beta-silicon nitride, Ta substituting for Si, q = +1, defect density 1×10²⁰ cm⁻³, without phonon-carrier scattering | PBEsol (partly with r²SCAN force constants) + T-matrix and Boltzmann transport (remark: the same calculation in r2SCAN missed its lab check on dopants that give free carriers; the defect's scattering is probably a little low; this method makes the pure crystal's conductivity far too high) | mean phonon-defect scattering rate (2 THz): 19 ns⁻¹ | mean phonon-defect scattering rate (3 THz): 380 ns⁻¹ | mean phonon-defect scattering rate (4 THz): 420 ns⁻¹ | mean phonon-defect scattering rate (6 THz): 120 ns⁻¹ | mean phonon-defect scattering rate (8 THz): 120 ns⁻¹ | mean phonon-defect scattering rate (12 THz): 100 ns⁻¹
α-gallium nitride, interstitial O atom, q = -2, defect density 1×10²⁰ cm⁻³, without phonon-carrier scattering | r²SCAN + T-matrix and Boltzmann transport (remark: this method missed its lab check on dopants that give free carriers; the defect's scattering is probably a little low) | mean phonon-defect scattering rate (1 THz): 0.27 ns⁻¹ | mean phonon-defect scattering rate (1.5 THz): 1.4 ns⁻¹ | mean phonon-defect scattering rate (2 THz): 5.2 ns⁻¹ | mean phonon-defect scattering rate (3 THz): 53 ns⁻¹ | mean phonon-defect scattering rate (4 THz): 94 ns⁻¹ | mean phonon-defect scattering rate (6 THz): 78 ns⁻¹
4H-silicon carbide, Sb substituting for C, 4H polytype, C(h) site, neutral charge state, 1 unpaired electron, defect concentration 1×10²⁰ cm⁻³ | r²SCAN + T-matrix and Boltzmann transport (remark: this method missed its lab check; leaves out scattering by the defect's spin or reorientation) | mean phonon-defect scattering rate (2 THz): 2.0 ns⁻¹ | mean phonon-defect scattering rate (3 THz): 28 ns⁻¹ | mean phonon-defect scattering rate (4 THz): 620 ns⁻¹ | mean phonon-defect scattering rate (6 THz): 79 ns⁻¹ | mean phonon-defect scattering rate (8 THz): 100 ns⁻¹ | mean phonon-defect scattering rate (12 THz): 110 ns⁻¹
β-Ga2O3 [C2/m], H on O's site, threefold (two tetrahedral Ga neighbors) O site, charge +1, no free-carrier scattering, 1e20 defects/cm³ | r²SCAN + T-matrix and Boltzmann transport (remark: this method missed its lab check on dopants that give free carriers; the defect's scattering is probably a little low; the longest shear waves are probably too slow) | mean phonon-defect scattering rate (1 THz): 0.18 ns⁻¹